According to DFT (r2SCAN), an O atom (bonded to 1 Ga and 3 Zn; 2.78 Å from the defect) at an O vacancy holding two H (charge +2; as one H on metal and a hydroxyl; the missing O was bonded to 2 Ga and 1 Zn; nearest metals Ga at 1.7 Å, Ga at 2.1 Å, Zn at 2.2 Å, Zn at 3.3 Å and Zn at 3.5 Å) in amorphous gallium-zinc oxide (1:1 Ga:Zn) (remark: such values missed their lab check; a learned potential made the glass) has a ¹⁷O C_Q of -2.50 MHz and an asymmetry parameter η of the electric field gradient tensor of 0.85.